Task: estimate the PBEsol on HSE06 geometries result for Ca on Ga's site next to Sn on Ga's site in β-Ga2O3 (space group C2/m) (charge +1, spin 1/2, on the Ga site with 6 O at a mean 2.00 Å and the Ga site with 6 O at a mean 2.00 Å, about C1 symmetry, nucleus: Ga with 6 O at 1.94 to 2.08 Å, 4.38 Å from the atom with the most spin) (remark: the isotropic part lacks core polarization).
Answer: isotropic ⁶⁹Ga hyperfine coupling a -12.4 MHz and axial ⁶⁹Ga hyperfine coupling b (A∥ = a + 2b) 0.83 MHz

Task: estimate the r2SCAN result for N on O's site in alpha-quartz GeO2 (space group P3121) (net spin 1 μB at charge 0 and 0 μB at charge -1) (remark: such energies were too low in their lab check).
Answer: vertical emission energy if radiative (electron capture at charge 0) 0.50 eV, vertical photoionization energy (electron release from charge -1) 2.65 eV, vertical emission energy if radiative (hole capture at charge -1) 1.57 eV and vertical photoionization energy (hole release from charge 0) 3.71 eV